Computed values

Compound & Space group & System & Theory & Result & measured \\
\hline
LaPtAl$_{4}$Ge$_{2}$ & R-3m, #166 & on the lattice of LaNiAl4Ge2 & LDA & DOS within ~0.2 eV of E$_{F}$ 0.243 states/eV per atom & - \\
rutile magnesium difluoride & - & - & AM05 & theoretical E$_{gap}$ 6.86 eV & optical gap = 11.8 eV (single crystal) \\